Within r²SCAN+rVV10, the reaction Si-H + HF → Si-F + H2 of one molecule with one Si-H bond in Si-rich a-SiN:H with 13 at.% H (Si₅₂N₅₆H₁₆ model) (at one 1.49 Å bond picked for a low product, with the attacked Si bonded to 1 H and 3 N, and the leaving H to 1 Si, with the molecule beside it, before it reacts) (remark: the glass is a bond-switching model) is found to have a QTAIM charge of the attacked Si center of 2.99 e, a net atomic charge of the leaving H from Bader analysis of -0.66 e, a Bader charge on the F atom of the molecule of -0.80 e and an atoms-in-molecules (AIM) net charge of the transferred hydrogen of 0.69 e.
The reaction Si-H + H2 → Si-H + H2 of one molecule with one Si-H bond in hydrogenated amorphous silicon nitride (SiN:H) with 20% H (modelled as Si44N62H26) (at one 1.48 Å bond picked for a low transition state, with the attacked Si bonded to 1 H and 3 N, and the leaving H to 1 Si, with the molecule beside it, before it reacts) was studied in r²SCAN+rVV10 (remark: the glass is a bond-switching model), where its QTAIM charge of the attacked Si center equals 3.00 e, its net atomic charge of the leaving H from Bader analysis equals -0.68 e, its Bader charge of the molecule-derived attacking H equals 0.01 e and its atoms-in-molecules (AIM) net charge of the transferred hydrogen equals -0.01 e.
The reaction Si-C + HF → Si-F + H-C of one molecule with one Si-C bond in a-SiCN:H with 21 at.% H (modeled as Si₄₆N₃₂C₂₆H₂₈) (at one 2.03 Å bond picked for a low transition state, with the attacked Si bonded to 2 N and 2 C, and the leaving C to 4 Si at angles of 112°, 121° and 131° to the bond, before the molecule comes) was studied in r²SCAN+rVV10 (remark: the glass is a bond-switching model), where its QTAIM charge of the attacked Si center equals 2.72 e and its net atomic charge of the leaving C from Bader analysis equals -2.41 e.
Within r²SCAN+rVV10, the reaction Si-O + HCl → Si-Cl + H-O of one molecule with one Si-O bond in porous organosilica glass (SiCOH) with Me/Si = 2/3 (simulation cell: Si₂₇C₁₈O₄₅H₅₄) (at one 1.61 Å bond picked as typical, with the attacked Si bonded to 4 O, and the leaving O to 2 Si at an angle of 149° to the bond, at the transition state) (remark: the glass is a bond-switching model) is found to have a QTAIM charge of the attacked Si center of 3.19 e, a net atomic charge of the leaving O from Bader analysis of -1.54 e, a Bader charge on the Cl atom of the molecule of -0.71 e and an atoms-in-molecules (AIM) net charge of the transferred hydrogen of 0.65 e.